Simulation summary

1. ordered Cd0.5Hg0.5S0.5Te0.5 in Pmm2, no. 25, +1.6% equibiaxial strain in (001), other strain components zero: WC strain energy Es 5.020 meV per atom, average in-plane stress (σxx + σyy)/2 (tensile > 0) 1.611 GPa
2. CsAuMgTe2 in Cmme, +3% biaxial strain in the (010) plane: r2SCAN meta-GGA strain energy Es 5.306 meV per atom, average in-plane stress (σxx + σyy)/2 (tensile > 0) 0.749 GPa